Simulation summary

* MgHfO2 (P63/mmc): r2SCAN meta-GGA total magnetic moment per atom 0.00 Bohr magnetons per atom
* TlInF2 (C2/c): r²SCAN+rVV10 calculated electronic band gap 0.30 eV
* Cs2GeF6 (cesium hexafluorogermanate) (Fm-3m): r2SCAN meta-GGA centroid of the occupied Cs p-projected density of states -3.83 eV, width of the gap just above the cesium p band 0.20 eV
* Cs2KCrCl6 (Fm-3m): r²SCAN+U+rVV10 calculated direct gap Eg^dir 3.20 eV